At the DFT (r2SCAN) level, K2TiSi6O15 (P-1) shows a hole mass mh at 12 degrees from [111] of 2.7 m_e, a hole mass mh at 7 degrees from [11̄1] of 5.0 m_e and a hole mass mh at 17 degrees from [101̄] of 39 m_e.
According to DFT (r2SCAN), triclinic Li₂Ag₄P₆O₁₈·2H₂O (P1̄, no. 2) has a hole effective mass at 15° from the c axis of 6.6 m_e and a hole mass 20° off the (010) normal of 16 m_e.
According to DFT (r2SCAN), GdLuCu2O2S2 (P4mm) has an in-plane (ab) hole effective mass of 0.90 m_e and a hole effective mass along [001] of 4.1 m_e.
According to r²SCAN+rVV10, orthorhombic Se₃Sn₂Sr (Pmc2₁, no. 26) has a hole effective mass along [010] of 0.25 m_e, a hole effective mass along [001] of 0.30 m_e and a hole effective mass along the a axis of 1.2 m_e.
At the DFT (r2SCAN) level, orthorhombic O₇P₂PbPd (Pnma, no. 62) shows a hole effective mass along [010] of 0.35 m_e.
According to r²SCAN+rVV10, InSBr (P3m1) has an in-plane (ab) hole effective mass of 4.0 m_e and a hole effective mass along [001] of 0.50 m_e.
At the DFT (r2SCAN) level, monoclinic Cu₂Mg₁₁O₁₃ (C2/m, no. 12) shows a hole effective mass along [010] of 2.8 m_e and an effective mass of holes along c* of 17 m_e.
According to DFT (r2SCAN), monoclinic CsO₄RbRu (P2₁/m, no. 11) has a hole mass 16° off the a-axis of 33 m_e.
According to r²SCAN+U, triclinic C₄Ca₂FeMgO₁₂ (P1̄, no. 2) has a hole effective mass along the a axis of 28 m_e.
At the r²SCAN+rVV10 level, orthorhombic ClHgLiO (Pmma, no. 51) shows a hole effective mass along the a axis of 0.59 m_e, a hole effective mass along [010] of 1.6 m_e and a hole effective mass along [001] of 20 m_e.
At the r²SCAN+rVV10 level, trigonal CdCl₆MgPb (P3̄1c, no. 163) shows an in-plane (ab) hole effective mass of 1.5 m_e and a hole effective mass along [001] of 0.83 m_e.
At the r²SCAN+rVV10 level, rhombohedral Cl₆GaK₂Y (R3, no. 146) shows an in-plane (ab) hole effective mass of 1.4 m_e and a hole effective mass along [001] of 2.1 m_e.
At the DFT (r2SCAN) level, ScFe2Si2 (Pbcm) shows a hole effective mass along [001] of 0.42 m_e, a hole effective mass along [010] of 0.85 m_e and a hole effective mass along the a axis of 1.4 m_e.
According to r²SCAN+rVV10, rhombohedral Br₈K₃MgTl₃ (R3̄m, no. 166) has an in-plane (ab) hole effective mass of 2.1 m_e and a hole effective mass along [001] of 0.56 m_e.
At the DFT (r2SCAN) level, monoclinic CeO₆PtSr₂ (P2₁/c, no. 14) shows a hole effective mass at 3° from the c* axis of 2.2 m_e, a hole effective mass along [010] of 2.7 m_e and a hole mass 3° off the a-axis of 2.9 m_e.
At the r²SCAN+U level, orthorhombic CK₃NiO₇P (Pmmn, no. 59) shows a hole effective mass along [010] of 12 m_e, a hole effective mass along the a axis of 16 m_e and a hole effective mass along [001] of 19 m_e.
According to DFT (r2SCAN), CaWO4 (P21/c) has a hole effective mass at 5° from the c axis of 1.5 m_e, a hole effective mass along [010] of 1.9 m_e and a mh* (5° from a*) of 5.9 m_e.
According to DFT (r2SCAN), tetragonal IrMgO₆Sr₂ (I4/m, no. 87) has an in-plane (ab) hole effective mass of 1.7 m_e.
At the r²SCAN+rVV10 level, rhombohedral Br₆In₂Pb (R3, no. 146) shows an in-plane (ab) hole effective mass of 4.4 m_e and a hole effective mass along [001] of 1.2 m_e.
At the r²SCAN+U+rVV10 level, monoclinic Br₆NiPu (C2/m, no. 12) shows a hole mass mh at 7 degrees from [101̄] of 1.5 m_e, a hole mass mh at 7 degrees from [101] of 6.3 m_e and a hole effective mass along [010] of 9.1 m_e.
At the r²SCAN+rVV10 level, triclinic C₉H₁₂O₅ (P1̄, no. 2) shows a hole effective mass along the a axis of 7.0 m_e and a hole effective mass along [010] of 11 m_e.
At the DFT (r2SCAN) level, monoclinic Rb₃PuO₄(OH)₂·H₂O (P2₁/c, no. 14) shows a hole mass 2° off the a-axis of 29 m_e.
According to r²SCAN+rVV10, C6H4N6O8Pb3 (C2/c) has a hole mass 5° off the a-axis of 3.3 m_e, a hole effective mass along [010] of 22 m_e and a hole effective mass at 5° from the c* axis of 33 m_e.
According to r²SCAN+rVV10, monoclinic C₁₀H₁₄NO₅P (P2₁, no. 4) has a hole effective mass along the a axis of 0.94 m_e and a hole effective mass along [010] of 1.4 m_e.